First-principles data

| compound | symmetry | functional | result |
|---|---|---|---|
| trigonal ordered Mg₀.₅Zn₀.₅Se | P3m1 | r2SCAN | theoretical bandgap 2.25 eV |
| rhombohedral AgCoS₂ | R3̄m | r²SCAN+rVV10 | cell volume per atom 16.9 Å^3/atom |